Within DFT-r2SCAN, tetragonal Fe-Co-Ga compound FeCo₃Ga₄(104) surface [No. 123] is found to have a work function of 4.57 eV.
Within DFT-r2SCAN, orthorhombic Sc-Cu compound ScCu(001) surface [No. 62] is found to have a work function of 3.51 eV.
The (101̄1) face of hexagonal Nb₂Co₃Ge (niobium cobalt germanide) [No. 194] (spin polarisation off) was studied in DFT-PBEsol, where its work function equals 4.08 eV.
Within DFT-r2SCAN, hexagonal Mn₆Si₂B(202̄1) surface [No. 189] is found to have a work function of 4.13 eV.
The (111) surface of SmZrPt6 [P4/mmm] was studied in DFT-r2SCAN, where its work function equals 4.25 eV.
The (10-11) surface of LiNiSb2 [P-3m1] (no spin) was studied in DFT-r2SCAN, where its work function equals 4.01 eV.
hexagonal Zr-Cu-Pb compound Zr₅CuPb₃(101̄0) surface [No. 193] was studied in r2SCAN+rVV10, where its work function equals 4.36 eV.
The (111) surface of MgZn [Pmma] was studied in DFT-r2SCAN, where its work function equals 3.88 eV.
Within DFT-r2SCAN, orthorhombic Ca-Au compound CaAu₂(112) surface [No. 74] is found to have a work function of 3.75 eV.
The (001) face of orthorhombic AuSi (gold silicide) [No. 63] was studied in r2SCAN+rVV10, where its work function equals 5.23 eV.
Within r2SCAN+rVV10, the (101) surface of Y3CuGe2 [Pnma] is found to have a work function of 3.00 eV.
orthorhombic Y-Ni-Ga compound YNiGa(210) surface [No. 62] (spin polarisation off) was studied in DFT-r2SCAN, where its work function equals 3.44 eV.